Crystal; Space group; Functional; Remark; Energy of mixing from SiO2 and GeO2 in the P63/mmc structure [meV/atom]
ordered Si0.5Ge0.5O2; #186; DFT (PBEsol); doubtful: the cell and its end members may not have kept one structure; 3.815
SiGe3O8; P3m1; DFT (PBE); doubtful: it includes the strain energy of another functional's geometry; 11.20
ordered Si0.75Ge0.25O2; #156; rigid-ion Morse (force field); doubtful: the cell and its end members may not have kept one structure; 11.72